{"formula": "B1 magnesium monoxide", "case": "substitutional Ti impurity at the Mg site neighboring a substitutional Sc impurity at the Mg site, charge 0, spin 3/2, about C2v symmetry, nucleus: Sc with 6 O at 2.12 to 2.22 Å, part of the defect, 2.71 Å from the atom with the most spin", "xc": "hybrid DFT (HSE06)", "remark": "transition-metal guests' couplings missed their lab check; the orbital term is left out, and may be large", "isotropic ⁴⁵Sc hyperfine coupling a [MHz]": -5.69, "axial ⁴⁵Sc hyperfine coupling b (A∥ = a + 2b) [MHz]": 6.08}
{"formula": "monoclinic hafnium(IV) oxide", "sg": "#14", "case": "substitutional Zr impurity at the Hf site neighboring a substitutional Sc impurity at the Hf site, charge +1, spin 1, about C1 symmetry, nucleus: Sc with 7 O at 2.11 to 2.21 Å, part of the defect, 2.16 Å from the atom with the most spin", "xc": "r2SCAN on HSE06 geometries", "remark": "transition-metal guests' couplings missed their lab check", "isotropic ⁴⁵Sc hyperfine coupling a [MHz]": -13.6, "axial ⁴⁵Sc hyperfine coupling b (A∥ = a + 2b) [MHz]": 0.42}